| compound | space group | theory | remark | result |
|---|---|---|---|---|
| C$_{3}$Si$_{2}$Zr | Imm2, no. 44 | vdW-DF | - | hole mass (harmonic mean over directions) 0.847 m_e |
| Zn2Cd5Te7 | Imm2 | GGA-PBEsol | - | hole mass (harmonic mean over directions) 0.162 m_e; shear modulus (Hill average) 16.32 GPa; Young's modulus (Hill average) 43.52 GPa; highest zone-centre vibration of the computed cell 182.9 cm⁻¹; Poisson's ratio (Hill average) 0.333; longitudinal speed of sound in a polycrystal 3.344 km/s |
| Sc2BiSbSe4Te2 | Cm | r2SCAN-L | - | hole mass (harmonic mean over directions) 0.447 m_e |
| SrPtSeO6 | P312 | r2SCAN+D3(BJ)-ATM | - | hole mass (harmonic mean over directions) 4.005 m_e |
| LiAgSc2Te4 | I-4 | GGA-PBEsol | - | hole mass (harmonic mean over directions) 1.824 m_e; shear modulus (Hill average) 5.39 GPa; Young's modulus (Hill average) 15.33 GPa; elastic constant C11 37.65 GPa; elastic constant C12 29.04 GPa |
| AsBi$_{3}$S$_{2}$Se$_{4}$ | Cm, no. 8 | r2SCAN+D3(BJ) | - | hole mass (harmonic mean over directions) 0.930 m_e |
| Ba6SSe3Te2 | C2/m | r²SCAN | - | hole mass (harmonic mean over directions) 0.522 m_e |
| AuLaS$_{2}$ | P2$_{1}$/m, no. 11 | GGA-PBEsol | doubtful | hole mass (harmonic mean over directions) 0.397 m_e |
| AlO$_{3}$Pb | P$\bar{3}$1m, no. 162 | r²SCAN | - | hole mass (harmonic mean over directions) 0.183 m_e |
| GaSSeTl | R3m, no. 160 | MGGAC | - | hole mass (harmonic mean over directions) 0.372 m_e |
| AgPPb | R3m, no. 160 | SOGGA | doubtful: the gap is so narrow that the bands may be inverted | hole mass (harmonic mean over directions) 0.247 m_e |
| Mg$_{2}$S$_{5}$TeZn$_{4}$ | P3, no. 143 | r²SCAN | - | hole mass (harmonic mean over directions) 0.487 m_e |
| ordered Mg$_{0.5}$Hg$_{0.5}$S | I$\bar{4}$2d, no. 122 | AM05 | - | hole mass (harmonic mean over directions) 0.425 m_e |
| Cd$_{3}$Hg$_{2}$S$_{6}$Zn | P3m1, no. 156 | MS0 | - | hole mass (harmonic mean over directions) 0.280 m_e |
| Hf$_{2}$SSe$_{5}$Sn | P3m1, no. 156 | DFT-LDA | doubtful: the gap is so narrow that the bands may be inverted | hole mass (harmonic mean over directions) 0.244 m_e |
| LuNaTe$_{2}$ | R$\bar{3}$m, no. 166 | OFR2 | - | hole mass (harmonic mean over directions) 0.319 m_e |
| Sr2TiPtO6 | I4/m | LAK | doubtful | hole mass (harmonic mean over directions) 1.705 m_e |
| ordered Ba$_{0.5}$Sr$_{1.5}$MgP$_{2}$ | Cm, no. 8 | GGA-PBEsol | - | hole mass (harmonic mean over directions) 0.514 m_e; highest zone-centre vibration of the computed cell 319.6 cm⁻¹ |
| SrCaMgAsBi | Cmc21 | GLLB-SC | - | hole mass (harmonic mean over directions) 0.354 m_e |
| Co$_{2}$GaLiO$_{4}$ | I$\bar{4}$2m, no. 121 | HISS | not the ground state | hole mass (harmonic mean over directions) 1.193 m_e; largest spin moment on one atom 2.617 μB |
| I$_{6}$PtSe$_{2}$ | P$\bar{1}$, no. 2 | HSE06+D3(BJ) | doubtful | hole mass (harmonic mean over directions) 0.545 m_e |
| Cd$_{3}$Hg$_{2}$MgSe$_{2}$Te$_{4}$ | P1, no. 1 | r²SCAN | - | hole mass (harmonic mean over directions) 0.191 m_e; highest zone-centre vibration of the computed cell 263.6 cm⁻¹; energy of mixing from Cd2HgSeTe2 and Mg2HgSeTe2 in the Cm structure -2.558 meV/atom |
| CaAlSbO | P63mc | mBJ | - | hole mass (harmonic mean over directions) 0.339 m_e |
| AlInGa2Sb3As | Cm | mBJ | - | hole mass (harmonic mean over directions) 0.140 m_e |
| Bi2S2BrI | Pmm2 | rVV10 | doubtful: it relaxed to a cell whose proportions differ from the given one's by over 8% | hole mass (harmonic mean over directions) 0.496 m_e |
| BaPtH4 | Immm | GGA-PBEsol | - | hole mass (harmonic mean over directions) 0.525 m_e; shear modulus (Hill average) 14.83 GPa; Young's modulus (Hill average) 39.38 GPa; Poisson's ratio (Hill average) 0.328; longitudinal speed of sound in a polycrystal 2.906 km/s |
| RbLiMoO4 | I-4 | EV93 | doubtful | hole mass (harmonic mean over directions) 5.452 m_e |
| LaSH | P63/mmc | MVS | doubtful | hole mass (harmonic mean over directions) 1.180 m_e |
| BeCuGaS3 | Cm | r2SCAN+SOC | doubtful | hole mass (harmonic mean over directions) 1.171 m_e |
| Br$_{3}$H$_{3}$S$_{3}$Ti$_{2}$Zr | Cm, no. 8 | mTASK | - | hole mass (harmonic mean over directions) 1.006 m_e |
| CdGeS$_{4}$Zn | I$\bar{4}$, no. 82 | DFT-LDA | - | hole mass (harmonic mean over directions) 0.395 m_e |
| LiNa$_{2}$O$_{4}$Ta | Cm, no. 8 | r²SCAN | doubtful | hole mass (harmonic mean over directions) 1.750 m_e |